Simulation summary

## Cl in place of Cu at a Σ5 symmetric tilt grain boundary in FCC Cu (boundary plane (210), tilt axis [001]), 0 K tensile test normal to the grain boundary with no lateral cell relaxation, one Cl atom for every 0.14 nm² of boundary, 30-site bicrystal model measuring 3.6 Å in its narrowest direction with a boundary every 12 Å
GGA-PBEsol results
remark: not checked against measurements; the boundary with Cl gave way in part first, so it may depend much on the loading steps
change in the ideal tensile strength from the clean boundary's: -29.8 %